Calculated properties

Task: estimate the PBEsol+DMFT at 600 K with a fixed double counting, paramagnetic result for Ga$_2$Co$_4$WZr (#123) (double counting: fixed, kelvin: 600).
Answer: DMFT gap in the paramagnetic phase 0.0 eV, DFT+DMFT mass enhancement factor 1.9, DMFT electronic specific heat coefficient per formula unit 51.9 mJ/(mol K²), maximum persistent local magnetic moment along one axis in the paramagnetic state (DMFT) 0.5 Bohr magnetons and maximum root-mean-square z component of the instantaneous local moment in DMFT 1.47 Bohr magnetons

Task: estimate the PBEsol+DMFT at 600 K with a fixed double counting, paramagnetic result for Co2ZrAl (Fm-3m) (double counting: fixed, kelvin: 600).
Answer: DMFT gap in the paramagnetic phase 0.0 eV, DFT+DMFT mass enhancement factor 1.8, DMFT electronic specific heat coefficient per formula unit 25.1 mJ/(mol K²), maximum persistent local magnetic moment along one axis in the paramagnetic state (DMFT) 0.4 Bohr magnetons and maximum root-mean-square z component of the instantaneous local moment in DMFT 1.45 Bohr magnetons

Task: estimate the PBEsol+DMFT at 600 K, paramagnetic result for MgNiF5 (P-1) (double counting: following, kelvin: 600).
Answer: DMFT gap in the paramagnetic phase 4.7 eV, maximum persistent local magnetic moment along one axis in the paramagnetic state (DMFT) 2.8 Bohr magnetons and maximum root-mean-square z component of the instantaneous local moment in DMFT 2.86 Bohr magnetons

Task: estimate the PBEsol+DMFT at 600 K, paramagnetic result for barium monoferrite (BaFe$_2$O$_4$) (#40) (double counting: following, kelvin: 600).
Answer: DMFT gap in the paramagnetic phase 3.9 eV, maximum persistent local magnetic moment along one axis in the paramagnetic state (DMFT) 4.6 Bohr magnetons and maximum root-mean-square z component of the instantaneous local moment in DMFT 4.67 Bohr magnetons